When a surface Hf atom (bonded to 5 O, and to 2 F of the adsorbate; 0.8 Å below the adsorbate-free surface's top heavy atom) beside intact adsorbed WF6 on bare m-HfO<sub>2</sub>(001) surface (adsorption density 0.95 nm⁻²) is calculated with PBEsol ΔSCF on r2SCAN+rVV10 geometries (remark: its lab check passed, but had no case like this; the surface is metastable, as it has a lower form; at best metastable, as a reacted form is lower; a bond of the surface opens; less sure for a transition metal in a compound), the Hf 4f7/2 binding energy shift relative to the substrate peak is 0.26 eV.